When NaInI<sub>4</sub> [#156] is calculated with r2SCAN+D4, the density of states within about 0.2 eV of the Fermi level is 0.624 states/eV per atom.